Calculated properties

A pair made of a N vacancy defect and a Si substitutional on B in c-boron nitride (charge +1, spin 1/2, about Cs symmetry, nucleus: B with 4 N at 1.55 to 1.56 Å, 2.47 Å from the atom with the most spin, mean of 2 alike) was studied in r²SCAN on HSE06 geometries, where its nuclear quadrupole coupling constant of ¹¹B equals -0.16 MHz and its spin density integrated over the atom's Voronoi cell equals 0.014 electrons. Within hybrid DFT (HSE06), a pair made of a Si-on-N antisite defect and a B substitutional on Si in beta-silicon nitride (space group P6₃/m) (charge +1, spin 1/2, on the N site with 3 Si at a mean 1.73 Å, about C1 symmetry, nucleus: B with 3 N at 1.51 to 1.55 Å and 1 Si at 2.17 Å, part of the defect, 2.17 Å from the atom with the most spin) is found to have a nuclear quadrupole coupling constant of ¹¹B of 1.80 MHz, an electric field gradient asymmetry parameter of 0.26, a spin density integrated over the atom's Voronoi cell of 0.145 electrons, a s-orbital spin population in the atom's PAW sphere of 0.002 electrons and a p-projected spin magnetization within the atom's PAW sphere of 0.058 electrons. Within r²SCAN on HSE06 geometries, a pair made of a B substitutional on Si and a B substitutional on Si in hafnon (hafnium silicate) (charge -1, spin 1/2, about C1 symmetry, nucleus: B with 4 O at 1.44 to 1.63 Å, part of the defect, 1.63 Å from the atom with the most spin) (remark: this charge is never the stable one) is found to have a nuclear quadrupole coupling constant of ¹¹B of 1.65 MHz and a spin density integrated over the atom's Voronoi cell of -0.016 electrons. A pair made of a B substitutional on Si and a B substitutional on Si in disilicon dinitride oxide (Si₂N₂O) (space group Cmc2₁) (charge -1, spin 1/2, about C1 symmetry, nucleus: B with 1 O at 1.47 Å and 3 N at 1.55 to 1.69 Å, part of the defect, 1.69 Å from the atom with the most spin) was studied in hybrid DFT (HSE06), where its nuclear quadrupole coupling constant of ¹¹B equals 0.84 MHz, its electric field gradient asymmetry parameter equals 0.87, its spin density integrated over the atom's Voronoi cell equals -0.011 electrons, its s-orbital spin population in the atom's PAW sphere equals -0.004 electrons and its p-projected spin magnetization within the atom's PAW sphere equals -0.013 electrons.